DFT results

[r2SCAN] Nb₄Mo₃Ni₂ in #164, on the lattice of Nb4Mo3Ru2: density of states within about 0.2 eV of the Fermi level = 1.146 states/eV per atom
[HSE12s] VZr₃S₇Se in #156: largest spin moment on one atom = 1.305 μB